Calculated properties

hybrid DFT (HSE06) gives Cu_Al in ordered Ga0.875Al0.125As [#216] (an ordered alloy) a r_min(Cu–As), charge state q = 0 of 2.36 Å, a Cu displacement from the ideal lattice site, charge state 0 of 0.01 Å, a r_min(Cu–As), charge state q = -1 of 2.37 Å, a Cu displacement from the ideal lattice site, charge state -1 of 0.03 Å, a r_min(Cu–As), charge state q = -2 of 2.36 Å and a Cu displacement from the ideal lattice site, charge state -2 of 0.01 Å.

transition-state theory on r²SCAN+rVV10 gives the reaction N2H4 → NH2* + NH2* (dissociative adsorption) on bare Re(0001) facet (1.05 nm² cell) (remark: this method missed its lab check on barriers) a log10[k(100 °C)/s⁻¹], starting from the adsorbed state of 8.8, a log10[k(200 °C)/s⁻¹], starting from the adsorbed state of 9.7, a log10[k(300 °C)/s⁻¹], starting from the adsorbed state of 10.3 and a log10[k(400 °C)/s⁻¹], starting from the adsorbed state of 10.7.

r²SCAN on HSE06 geometries predicts that Mg on Al's site next to Zr on Al's site in alpha-Al2O3 [R-3c] (charge +1, spin 1/2, about C1 symmetry, nucleus: Al with 6 O at 1.81 to 2.01 Å, 1.84 Å from the atom with the most spin) (remark: the isotropic part lacks core polarization) has an isotropic component of the aluminum-27 hyperfine interaction of -22.9 MHz and a ²⁷Al anisotropic hyperfine constant b (A∥ = a + 2b) of 0.63 MHz.

ωB97M-V//r²SCAN+rVV10 gives the reaction HfCl2* + 2 F* → Hf vacancy + HfF2Cl2(g) at a top Hf atom (originally bonded to 6 F; already out on the surface, 6.3 Å from its lattice site) on m-HfO2(-111) fluorinated to 18.3 F per nm² (in a rebuilt form of the surface, 1.31 nm² cell) (remark: not checked against measurements; the surface has many rebuilt forms, and lower ones may exist; the surface is metastable, as it has a lower form) an energy change on desorption of the etch product of 2.52 eV.

r²SCAN+rVV10 on r²SCAN geometries gives the recoil ejection of N from the surface of initially bare Cu(111), then modified (added N: 13.7 per nm²) (kick along the outward normal to the N atom, which has 4 N-Cu bonds to the surface and is outermost, 0.66 nm² cell at 0 K) (remark: the same calculation in r2SCAN missed its lab check on differences between elements' cohesive energies) a neutral N removal energy at frozen geometry of 5.77 eV.

DFT (r2SCAN) predicts that the F-43m GaP host with beryllium incorporated at 1.56% of the gallium lattice positions (3.9×10²⁰ cm⁻³) (periodic array of neutral dopants, at the undoped r2SCAN lattice, site symmetry -43m) (remark: not checked against measurements) has a mean bond distance between the beryllium atom and its first neighbours of 2.216 Å, a Be off-center displacement of 0.00 Å and a mean radius R1 of the replaced atom's first coordination shell in the dopant-free host of 2.361 Å.

DFT (r2SCAN) gives a V_O–2H complex near the o-Hf0.5Zr0.5O2(100)/a-SiO2 interface (1.9 Å into the amorphous SiO2 from interface 1) (remark: one site in one model; the passivant doesn't stay bonded at the defect; not checked against measurements) a binding energy (positive if bound) relative to 2 separate atoms of interstitial H 2.8 Å into the amorphous SiO2 (Fermi level at mid-gap of orthorhombic Hf0.5Zr0.5O2) of 1.07 eV.

PBEsol ΔSCF on r²SCAN geometries predicts that an O atom (bonded to 1 Al at 1.71 Å and 1 Ta at 1.90 Å with an angle of 139°; 2.0 Å into the amorphous Al2O3 from the electrode's outer plane) in a stack of amorphous Al2O3 sandwiched between TaN(001) electrodes (remark: atoms' shifts narrowly missed their lab check; one small model of the interface; the stack has a lower, rebuilt form; the oxide's binding energies are probably too high) has an O 1s BE (vs. EF, calibrated to one measured line) of 530.92 eV.

DFT (r2SCAN) gives Al3Nb [#139] (D022 structure, in compression along [001], other stresses relaxed) an E_strain at 0.8% compressive strain of 0.9 meV per atom, an E_strain at 2% compressive strain of 5.6 meV per atom, an E_strain at 4% compressive strain of 23.0 meV per atom, an E_strain at 6% compressive strain of 52.9 meV per atom, an E_strain at 8% compressive strain of 95.6 meV per atom and an E_strain at 10% compressive strain of 150.9 meV per atom.

hybrid DFT (HSE06) predicts that a Zr_La-O_i pair in hexagonal La2O3 [#164] (charge +2, spin 1/2, about C1 symmetry) has a total net spin on lanthanum atoms of -0.01 electrons, a total net spin on oxygen atoms of 1.02 electrons and a total net spin on zirconium atoms of -0.01 electrons.

rev-vdW-DF2 predicts that the surface reaction SiH3N(CH3)2* → SiH2N(CH3)2* + H* on CoSi (100), Co/Si-terminated, carrying 1.9 Cp per nm² beforehand (1.56 nm² cell) (remark: this method missed its lab check on clean surfaces' barriers; it may split as it lands) has an activation barrier relative to the adsorbed reactant of 0.04 eV.

LDA + Kubo-Greenwood on PBEsol geometries predicts that randomly placed Ni atoms on Al sites in Ni3Al [Pm-3m] (2.9 per 100 lattice sites, or 12% of the Al sites, begun with parallel moments, atoms at rest, averaged over directions) (remark: the extrapolation to zero broadening is over 20% unsure; spin-orbit coupling, which is left out, would probably raise it; functionals differ widely on it; any ferromagnetism of this host is weak, and may not be real) has a spin-up residual resistivity (spin parallel to the initial moments) of 82 micro-ohm cm and a single-spin-channel residual resistivity ρ0 (spin antiparallel to the initial magnetisation) of 82 micro-ohm cm.